First-principles data

Ge1 P4 Sn1 Zn2 (No. 82) by r2SCAN+rVV10 -> density 4.40 g cm⁻³, ΔE vs. competing phases 7 meV/atom, cohesive energy per atom 3.40 eV per atom
Cd1 Cu2 S3 Se1 Si1 (No. 8) by DFT-r2SCAN -> density 4.63 g cm⁻³, ΔE vs. competing phases 14 meV/atom, cohesive energy per atom 3.71 eV per atom
Mg6AgGa3 intermetallic (No. 11) by DFT-r2SCAN -> density 4.03 g cm⁻³, ΔE vs. competing phases 46 meV/atom, cohesive energy per atom 2.29 eV per atom, total DOS at the Fermi energy 0.33 per eV per atom
lanthanum gallium oxide La3GaO6 (No. 36) by DFT-r2SCAN -> density 6.12 g cm⁻³, ΔE vs. competing phases -6 meV/atom, cohesive energy per atom 6.51 eV per atom
CuInTeS (Cc) by r2SCAN+rVV10 -> density 5.61 g cm⁻³, ΔE vs. competing phases 24 meV/atom, cohesive energy per atom 3.53 eV per atom
magnesium mercury sulfide MgHg3S4 (No. 121) by r2SCAN+rVV10 -> density 6.33 g cm⁻³, ΔE vs. competing phases 53 meV/atom, cohesive energy per atom 2.60 eV per atom
mercury nickel oxide HgNi2O4 (No. 141) by r2SCAN+U+rVV10 -> density 8.16 g cm⁻³, ΔE vs. competing phases 68 meV/atom
zinc palladium aluminum oxide Zn8PdAl15O32 (No. 12) by r2SCANh -> density 4.84 g cm⁻³, ΔE vs. competing phases 12 meV/atom
lead titanium oxide Pb2TiO4 (No. 62) by r2SCAN+rVV10 -> density 7.15 g cm⁻³, ΔE vs. competing phases 130 meV/atom, cohesive energy per atom 5.31 eV per atom
ScPt12 (R-3), no spin by DFT-r2SCAN -> density 19.70 g cm⁻³, cohesive energy per atom 5.87 eV per atom, total DOS at the Fermi energy 1.317 per eV per atom
Mn3Zn5 intermetallic (No. 65) by DFT-r2SCAN -> density 7.25 g cm⁻³, ΔE vs. competing phases 22 meV/atom, cohesive energy per atom 2.22 eV per atom, total DOS at the Fermi energy 0.40 per eV per atom
Sb1 Se1 Zr1 (No. 12) by r2SCAN+rVV10 -> density 7.05 g cm⁻³, ΔE vs. competing phases 31 meV/atom, cohesive energy per atom 4.91 eV per atom, total DOS at the Fermi energy 0.04 per eV per atom
HfCo2Si2 (I4/mmm) by DFT-r2SCAN -> density 8.96 g cm⁻³, ΔE vs. competing phases -11 meV/atom, cohesive energy per atom 5.72 eV per atom, total DOS at the Fermi energy 0.40 per eV per atom
S3 Sc4 Se1 (No. 65) by r2SCAN+rVV10 -> density 4.05 g cm⁻³, ΔE vs. competing phases 32 meV/atom, cohesive energy per atom 5.68 eV per atom, total DOS at the Fermi energy 0.46 per eV per atom
Ni5Cu3 (R-3m) by DFT-r2SCAN -> density 9.31 g cm⁻³, ΔE vs. competing phases 49 meV/atom, cohesive energy per atom 4.32 eV per atom, total DOS at the Fermi energy 0.90 per eV per atom
Hf6C5H (No. 12), no spin by DFT-r2SCAN -> density 12.52 g cm⁻³, cohesive energy per atom 7.56 eV per atom, total DOS at the Fermi energy 0.259 per eV per atom
Ti5Sn3 intermetallic (No. 193) by DFT (LDA) -> density 6.88 g cm⁻³, ΔE vs. competing phases 2 meV/atom, total DOS at the Fermi energy 0.71 per eV per atom
CdUF6 (Fm-3m) by r2SCAN+rVV10 -> density 4.55 g cm⁻³, ΔE vs. competing phases 143 meV/atom, cohesive energy per atom 4.93 eV per atom
Ge1 Mg2 N4 Sn1 (No. 7) by DFT-r2SCAN -> density 4.80 g cm⁻³, ΔE vs. competing phases 6 meV/atom, cohesive energy per atom 4.31 eV per atom
sulvanite Cu3NbTe4 by DFT-r2SCAN -> density 6.22 g cm⁻³, ΔE vs. competing phases -101 meV/atom, cohesive energy per atom 3.76 eV per atom
Co8 Nb8 Ni1 O48 Sr15 (No. 1) by r2SCAN+U -> density 5.62 g cm⁻³
layered LiMoO2 (No. 166) by DFT-PBEsol -> density 6.37 g cm⁻³, total DOS at the Fermi energy 0.24 per eV per atom
praseodymium copper sulfide Pr4CuS3 (No. 139) by DFT-r2SCAN -> density 6.00 g cm⁻³, ΔE vs. competing phases 17 meV/atom, total DOS at the Fermi energy 0.65 per eV per atom
CaHfRu6B4 (Pmmm) by DFT-r2SCAN -> density 9.37 g cm⁻³, ΔE vs. competing phases 65 meV/atom, cohesive energy per atom 6.33 eV per atom, total DOS at the Fermi energy 0.58 per eV per atom